PtSnSe3 (C2/m) by HSE06 -> theoretical smallest valence-to-conduction band gap at the same k-point 1.604 eV
Pb₃ZnSTe₃ (No. 160) by HSE06 -> theoretical band gap 1.4 eV
TaMo₆ (No. 166) by PET-MAD-S 1.6 (machine-learned potential) -> lowest optical-branch frequency at the BZ center (negative for an imaginary mode) 129.1 cm-1
CsGaTe₂ (No. 40), +0.75% [100]/[001] shear strain by optB88-vdW -> CBM effective mass 0.73 m_e
ZrSnSe₄ (No. 10), lattice fixed to that of ZrTiSe₄ by rev-vdW-DF2 -> electronic DOS in a window of about ±0.2 eV centered on the Fermi energy 0.249 states/eV per atom
SnO (tin monoxide) (No. 31) by r²SCAN+D3(BJ) -> longest Sn bond length in the first coordination shell 2.131 Å
K₂Cu₂TiSe₄ (No. 21) by HSE06 -> formation energy -1.1 eV atom⁻¹
C₄H₂N₄S₄ (No. 15) by r²SCAN+D3(BJ) -> theoretical band gap 3.5 eV